Calculated properties

formula; space group; theory; result
BaZn₂V₂O₈; P3̄, #147; r²SCAN; "electrons per atom (filled shells, Ba 5p) 5.9; band centre from the valence band top (filled shells, Ba 5p) -10.10 eV; electrons per atom (filled shells, Zn 3d) 9.9; band centre from the valence band top (filled shells, Zn 3d) -3.91 eV; electrons per atom (filled shells, V 3d) 3.0; band centre from the valence band top (filled shells, V 3d) -2.82 eV"
ordered CaGa₀.₅Al₀.₅; Cmcm, #63; r²SCAN; "electrons per atom (filled shells, Ga 4s) 1.4; band centre from the Fermi level (filled shells, Ga 4s) -6.07 eV; electrons per atom (filled shells, Ga 4p) 3.2; band centre from the Fermi level (filled shells, Ga 4p) -1.86 eV; electrons per atom (filled shells, Al 3p) 2.7; band centre from the Fermi level (filled shells, Al 3p) -2.56 eV"